Computed values

Q: What does ωB97X-D3(BJ) give for gaseous SiEt⁻ (triplet, anion of: ethylsilicon)?
A: The Hirshfeld charge on Si is -0.62 e, the ethyl group Hirshfeld charge q(Et) is -0.38 e, the Hirshfeld spin population on the Si atom is 1.74 and the Hirshfeld spin population on the ethyl ligand is 0.26.

Task: estimate the ωB97X-D3(BJ) result for gaseous SiH2(NiPr2)⁻ (singlet, anion of: (diisopropylamido)dihydridosilicon).
Answer: Hirshfeld charge on Si -0.22 e, minimum Hirshfeld atomic charge among terminal H atoms on the central Si -0.17 e, highest Hirshfeld (stockholder) charge on a single-atom hydrogen ligand of the silicon center -0.16 e and Hirshfeld charge on the diisopropylamido ligand -0.45 e